First-principles data

Ta2O5 (space group Pbam), +2.4% shear strain between [100] and [010] by DFT-PBEsol => mean distance to the nearest neighbour 1.864 Å, shortest distance from O to its first shell of neighbours 1.818 Å, longest distance from O to its first shell of neighbours 2.046 Å
Al2NAs (space group P3m1), on the lattice of Al2NP by DFT-PBE => mean distance to the nearest neighbour 2.025 Å, mean distance from the As site to its 4 nearest neighbours 2.328 Å